| compound | symmetry | functional | result |
|---|---|---|---|
| rutile-type calcium dibromide | - | a calculation of effective masses (r²SCAN on HSE06's structure, without spin-orbit coupling) | electron DOS mass 0.91 m₀; density of states effective mass of holes mdh 1.80 m₀; average hole effective mass 1.87 m₀; smallest splitting between the lowest and next conduction bands near the conduction band minimum 0.20 eV; smallest principal value of the conduction-band effective mass tensor 0.56 m₀; electron effective mass in the heaviest direction 1.27 m₀ |
| Ag2BeGeS4 | I-4 | r2SCAN | electron DOS mass 0.25 m₀; density of states effective mass of holes mdh 3.49 m₀; smallest splitting between the lowest and next conduction bands near the conduction band minimum 0.92 eV; smallest principal value of the conduction-band effective mass tensor 0.26 m₀; electron effective mass in the heaviest direction 0.26 m₀; abs(Ec↑ − Ec↓) 0.00 eV |
| Hf3O3N2 | Cmcm | r²SCAN, without spin-orbit coupling, at 300 K | electron DOS mass 2.64 m₀; density of states effective mass of holes mdh 1.51 m₀ |
| ScInSe2 | R-3m, No. 166 | r²SCAN+rVV10, without spin-orbit coupling, at 300 K | electron DOS mass 2.63 m₀; density of states effective mass of holes mdh 0.26 m₀ |